Crystal, Space group, Case, Method, Remark, Result
calcium indium nitride (Ca3InN3), "Cmcm, no. 63", "(001)-oriented surface, film 12.5 angstroms in thickness", vdW-DF-C09, doubtful: it includes the strain energy of another functional's geometry, surface energy 0.9 J/m²
Mg2Rh2Zn intermetallic, "P4/mbm, no. 127", "neutral Mg on the Zn site, 40-atom cell, chemical potentials of the pure elements", DFT (LDA), doubtful: it includes the strain energy of another functional's geometry, formation energy 0.1 eV
iridium indium oxide (IrInO4), "I41md, no. 109", "(110)-oriented surface, film 7.0 angstroms in thickness", DFT-PBEsol, -, density of states within about 0.2 eV of the Fermi level 0.713 states/eV per atom
yttrium zirconium oxide (Y4Zr3O12), "P-1, no. 2", -, SevenNet-l3i5+D3(BJ) (machine-learned potential), -, volume 13 Å³ per atom
SnCd2GeAs4, "I-42m, no. 121", "(100)-oriented surface, film 14.7 angstroms in thickness", DFT (LDA), doubtful: it includes the strain energy of another functional's geometry, surface energy 0.8 J/m²
Ti2Hf3C2N3, "R-3m, no. 166", "neutral Ti on the Hf site (next to 6 N), 40-atom cell, chemical potentials of the pure elements", GAM, doubtful: it includes the strain energy of another functional's geometry, formation energy 0.0 eV
chalcopyrite cadmium germanium diphosphide, -, "Cd-site Co, site fraction 1/10", vdW-DF-C09, -, calculated gap between filled and empty levels 0.124 eV
Co2PdSe4, C2/m, -, DFT-PBEsol, -, bulk modulus 99 GPa
cesium metazirconate (Cs2ZrO3), "Cmcm, no. 63", "Zr-site Sc, site fraction 1/6", r²SCAN+D3(BJ), -, net spin moment of the cell 1 μB; largest spin moment on one atom 0.680 μB
Cu2InSn, Pmmn, -, DFT-HSE06, -, density of states within about 0.2 eV of the Fermi level 0.288 states/eV per atom
La6ZnBi2 intermetallic, "P-62m, no. 189", "(10-10)-oriented surface, film 15.0 angstroms in thickness", DFT-PBEsol, -, surface energy 0.9 J/m²
rhodium boride (Rh2B), "Pnnm, no. 58", "(001)-oriented surface, film 7.9 angstroms in thickness", DFT-HSE06, -, density of states within about 0.2 eV of the Fermi level 0.483 states/eV per atom
Ga3In3SSe5, "Cm, no. 8", "2D sheet, 1 ML", HSE06+D3, -, cleavage energy 0.2 J/m²
cadmium mercury zinc telluride (CdHg3Zn4Te8), "Pmm2, no. 25", "neutral vacancy on the Zn sublattice (site 1 of 3), 32-atom cell, chemical potentials of the pure elements", DFT-PBEsol, -, formation energy 1.9 eV
Nb5Cr intermetallic, "Cmmm, no. 65", "(010)-oriented surface, film 20.0 angstroms in thickness", HSE12s, "doubtful: the k-mesh, or the interpolation on it, may be too coarse", work function 4.7 eV
CrFe5Ni6 intermetallic, "C2/m, no. 12", -, MEAM (force field), -, shear modulus (Hill average) 53.62 GPa; Young's modulus (Hill average) 146.5 GPa; Poisson's ratio (Hill average) 0.366; longitudinal speed of sound in a polycrystal 5.549 km/s; transverse speed of sound in a polycrystal 2.551 km/s; elastic Debye temperature 379.4 K
Ag2Al, P-62m, "neutral Al vacancy (site 2 of 2), 27-atom cell, Al-rich", DFT-r2SCAN, doubtful, formation energy 0.4 eV
CuAl6, R-3, -, PET-OMat-S (machine-learned potential), -, volume 16 Å³ per atom
La2Rh4NiAs3, C222, -, DFT-r2SCAN, -, lattice constant a 5.993 Å; lattice constant b 5.996 Å; lattice constant c 10.07 Å
calcium tin sulfide (CaSn2S5), "P-1, no. 2", "(110)-oriented surface, film 7.7 angstroms in thickness", vdW-DF, doubtful: it includes the strain energy of another functional's geometry, surface energy 0.2 J/m²
LaAu2Ag2 intermetallic, "I4/mmm, no. 139", "(100)-oriented surface, film 8.0 angstroms in thickness", PET-OMAD-S (machine-learned potential), -, surface energy 1.1 J/m²
In4SSeTe4, "Cm, no. 8", -, DFT (LDA), -, volume 27 Å³ per atom
WRuCo2 intermetallic, "P4/mmm, no. 123", "neutral W on the Ru site, 32-atom cell, chemical potentials of the pure elements", DFT (LDA), doubtful: it includes the strain energy of another functional's geometry, formation energy 0.4 eV
MgAgCu intermetallic, "P4/nmm, no. 129", -, DFT-PBEsol, -, lowest optical phonon at the zone centre (negative if imaginary) 82.45 cm⁻¹